Computed values

We ran DFT-LDA on Cd4Zn2Te3S3 (space group C2) and found that its enthalpy of mixing ΔH_mix from the C2 end members Cd2ZnTe3 and Cd2ZnS3 is 44.27 meV per atom.